Calculated properties

the Ni-Cu-Sn compound NiCu2Sn4 (space group C2/m) (under uniaxial strain of +2% in the [001] direction, other dimensions fixed) was studied in GGA-PBEsol, where its N(E) within ~0.2 eV of EF equals 0.372 states/eV per atom, its E_strain equals 3.468 meV/atom and its tension-positive uniaxial stress equals 2.768 GPa.
NiAs-type NbS (space group P63/mmc) (+2% [1-100] uniaxial strain) was studied in optB88-vdW, where its N(E) within ~0.2 eV of EF equals 0.693 states/eV per atom, its mean Fermi velocity ⟨vF⟩ equals 5.018 10⁵ m/s, its E_strain equals 2.683 meV/atom and its tension-positive uniaxial stress equals 3.084 GPa.
Within GGA-PBEsol, the Y-Pt-Zn compound Y3PtZn2 (space group P4/mmm) is found to have a N(E) within ~0.2 eV of EF of 0.669 states/eV per atom, an arithmetic mean of the Voigt and Reuss shear moduli of 39.98 GPa, an aggregate Young's modulus Y (VRH) of 103.0 GPa, a C11 of 130.1 GPa, a C12 of 60.92 GPa and a C13 of 60.07 GPa.
NbCoSi (space group P4/nmm) was studied in TPSS, where its N(E) within ~0.2 eV of EF equals 0.472 states/eV per atom.